Computed values

- LaYMg17 (space group R3m): r²SCAN orbital-resolved DOS at E_F for La 5d (eV⁻¹ per La atom) 1.20, orbital-resolved DOS at E_F for La 4f (eV⁻¹ per La atom) 0.089, orbital-resolved DOS at E_F for Y 4d (eV⁻¹ per Y atom) 1.28
- La5Ir2Sn (space group I4/mcm): r²SCAN orbital-resolved DOS at E_F for La 5d (eV⁻¹ per La atom) 0.94, orbital-resolved DOS at E_F for La 4f (eV⁻¹ per La atom) 0.093, orbital-resolved DOS at E_F for Ir 5d (eV⁻¹ per Ir atom) 0.26, orbital-resolved DOS at E_F for Sn 5s (eV⁻¹ per Sn atom) 0.031, orbital-resolved DOS at E_F for Sn 5p (eV⁻¹ per Sn atom) 0.32
- HfCoPdZn (space group F-43m): r²SCAN orbital-resolved DOS at E_F for Hf 5d (eV⁻¹ per Hf atom) 0.61, orbital-resolved DOS at E_F for Co 3d (eV⁻¹ per Co atom) 0.24, orbital-resolved DOS at E_F for Pd 4d (eV⁻¹ per Pd atom) 0.14, orbital-resolved DOS at E_F for Zn 3d (eV⁻¹ per Zn atom) 0.010
- YZr2RhPt2Zn3 (space group Amm2): r²SCAN orbital-resolved DOS at E_F for Y 4d (eV⁻¹ per Y atom) 0.99, orbital-resolved DOS at E_F for Zr 4d (eV⁻¹ per Zr atom) 1.29, orbital-resolved DOS at E_F for Rh 4d (eV⁻¹ per Rh atom) 0.55, orbital-resolved DOS at E_F for Pt 5d (eV⁻¹ per Pt atom) 0.19, orbital-resolved DOS at E_F for Zn 3d (eV⁻¹ per Zn atom) 0.012
- Sr2NiRh3As4 (space group P-4m2): r²SCAN orbital-resolved DOS at E_F for Sr 4d (eV⁻¹ per Sr atom) 0.37, orbital-resolved DOS at E_F for Ni 3d (eV⁻¹ per Ni atom) 0.91, orbital-resolved DOS at E_F for Rh 4d (eV⁻¹ per Rh atom) 0.73, orbital-resolved DOS at E_F for As 4s (eV⁻¹ per As atom) 0.056, orbital-resolved DOS at E_F for As 4p (eV⁻¹ per As atom) 0.42
- MoCrCo2 (space group P4/mmm): r²SCAN orbital-resolved DOS at E_F for Mo 4d (eV⁻¹ per Mo atom) 0.47, orbital-resolved DOS at E_F for Cr 3d (eV⁻¹ per Cr atom) 0.88, orbital-resolved DOS at E_F for Co 3d (eV⁻¹ per Co atom) 0.46
- Ga3Ge (space group Pm-3m): r²SCAN orbital-resolved DOS at E_F for Ga 4s (eV⁻¹ per Ga atom) 0.12, orbital-resolved DOS at E_F for Ga 4p (eV⁻¹ per Ga atom) 0.21, orbital-resolved DOS at E_F for Ge 4s (eV⁻¹ per Ge atom) 0.068, orbital-resolved DOS at E_F for Ge 4p (eV⁻¹ per Ge atom) 0.37
- PdRhO3 (space group Cmmm): r²SCAN orbital-resolved DOS at E_F for Pd 4d (eV⁻¹ per Pd atom) 0.44, orbital-resolved DOS at E_F for Rh 4d (eV⁻¹ per Rh atom) 0.37, orbital-resolved DOS at E_F for O 2p (eV⁻¹ per O atom) 0.19